| crystal | symmetry | system | theory | remark | formation enthalpy [eV/atom] |
|---|---|---|---|---|---|
| PtSeTe | P3m1 | - | PET-OMAD-S (machine-learned potential) | doubtful: it includes the strain energy of another functional's geometry | -0.4 |
| ScZnSi | P-6m2 | - | PBE | - | -0.5 |
| HgZn2Te3 | P63mc | - | PBEsol | - | -0.3 |
| Hf2Ti3VN6 | Cm | - | PBEsol | - | -1.8 |
| CaAl2TiO6 | P4/mmm | - | SCAN | doubtful: it includes the strain energy of another functional's geometry | -3.0 |
| ordered SrZr0.5Ti0.5O3 | I4/m | - | optB86b-vdW | doubtful: it includes the strain energy of another functional's geometry | -3.5 |
| TaWCN | R3m | - | WC | doubtful: it includes the strain energy of another functional's geometry | -0.4 |
| ordered Zr0.2Ti0.8N | I4/mmm | - | PET-OMat-S (machine-learned potential) | - | -1.7 |
| LiSnH3 | P4mm | - | MACE-MPA-0 (machine-learned potential) | - | 0.2 |
| Ga3As2Sb | I-4m2 | - | PBE+D4 | - | -0.2 |
| Sn3Ge4Se4Te3 | R3m | - | PBE | doubtful: it includes the strain energy of another functional's geometry | -0.2 |
| aluminum monoselenide | - | freestanding sheet | r²SCAN+SOC | - | -0.8 |